Simulation summary

According to DFT (r2SCAN), the rhombohedral F6 In1 Ta1(0001) surface in R$\bar{3}$ has a surface energy σ of 0.12 J m⁻².